First-principles data

Crystal	Case	Functional	Remark	Result
clean β-Mo2N-structure W2N(001), tetragonal phase	ordered monolayer of the amine C8H19N (R-NH2 → RNH2*, R = octyl), coverage 3.64 molecules nm⁻², 2 per surface cell	rev-vdW-DF2	-	number of gauche bonds in the tails 0 per cell; mean number of bonds to the surface 1 per molecule; mean bond length from the molecule's N to the surface's W 2.27 Å
bulk BP (F-43m) in which 1.56% of the boron sites are occupied by tin (impurity density 6.7×10²⁰ cm⁻³)	periodically repeated neutral dopants, lattice constants fixed at the undoped r2SCAN values, no SOC	DFT (r2SCAN)	the same calculation in HSE06 missed its lab check	optical effective mass (undoped host with as many electrons in rigid bands) 0.376 m_e; unscreened plasma energy (undoped host with as many electrons in rigid bands) 1.57 eV